{"compound": "Y2Pt6P", "space_group": "R-3m", "system": "(0001) surface, 22.7 Å film", "method": "HSE03", "theoretical electronic band gap [eV]": 0.0}
{"compound": "Sn2Ge3C", "space_group": "Cm, monoclinic", "method": "PBEsol", "atomic volume [Å³/atom]": 22}
{"compound": "VTe3", "space_group": "P21/m", "system": "sheet, 1 layer", "method": "rev-vdW-DF2", "ΔE_f [eV per atom]": -0.1}
{"compound": "(10-11) Ni2PtCo2 surface", "space_group": "R-3m, rhombohedral", "system": "8.9 Å thick", "method": "PBEsol", "theoretical electronic band gap [eV]": 0.0}
{"compound": "(10-10) Sn2Ru3Sc surface", "space_group": "P-3m1, trigonal", "system": "7.8 Å thick", "method": "PBEsol+DMFT", "maximum PM-phase persistent d-shell moment [Bohr magnetons]": 0.263, "largest unscreened (instantaneous) d-shell local moment [Bohr magnetons]": 1.497, "quasi-particle mass in units of the bare band mass": 1.235}
{"compound": "W2Nb2S5Se3", "space_group": "Pm, monoclinic", "system": "P_Se (site 1 of 3), sublattice concentration 1/6", "method": "HSE06+D3(BJ)", "DOS within ~0.4 eV of E_F [states/eV per atom]": 0.324}
{"compound": "LiCO2", "space_group": "P21/c, monoclinic", "method": "HSE06", "theoretical largest eigenvalue gap in the neighborhood of the Fermi level [eV]": 5.686, "theoretical energy gap between occupied and unoccupied states [eV]": 5.686}
{"compound": "scheelite WSrO4", "system": "Sc_W, sublattice concentration 1/10", "method": "HSEsol", "theoretical largest eigenvalue gap in the neighborhood of the Fermi level [eV]": 2.733, "theoretical energy gap between occupied and unoccupied states [eV]": 2.466, "cell spin magnetic moment [Bohr magnetons]": 3, "largest atomic spin magnetic moment [Bohr magnetons]": 0.862}